Computed values

| compound | case | theory | remark | ¹¹⁵In nuclear quadrupole coupling constant (C_Q) [MHz] |
|---|---|---|---|---|
| amorphous InGaZnO4 of low density (5.24 g/cm³) | In atom (bonded to 5 O; 3.63 Å from the defect) at interstitial H (charge -1; as H on metal; nearest metals Ga at 1.6 Å, Zn at 2.4 Å, Zn at 2.4 Å, Zn at 2.8 Å and In at 3.0 Å) | LAK on r2SCAN geometries | such values missed their lab check, which had only other elements; a learned potential made the glass; usually not the lowest form at this charge | 260 |